PtCu [#12] by vdW-DF3-opt1 (remark: doubtful: it includes the strain energy of another functional's geometry) => E − E(Pmmn) -27.69 meV per atom
Ag3Sn [#194] by HSE12s (remark: doubtful: it includes the strain energy of another functional's geometry) => E − E(Pmmn) 4.66 meV per atom